the gas-phase protolysis TaBr5 + (CH3)2NNH2 → Ta(CH3N(CH3)NH)Br4 + HBr by transition-state theory with Eckart tunneling on PW6B95-D3(BJ)//ωB97X-D3(BJ) (remark: the same calculation in ωB97M-V missed its lab check on rates; overstated, as the saddle lies below the reactants) -> log10(k∞/cm³ molecule⁻¹ s⁻¹) at 100 °C -15.1, log10(k∞/cm³ molecule⁻¹ s⁻¹) at 200 °C -15.2, log10(k∞/cm³ molecule⁻¹ s⁻¹) at 300 °C -15.2, log10(k∞/cm³ molecule⁻¹ s⁻¹) at 400 °C -15.2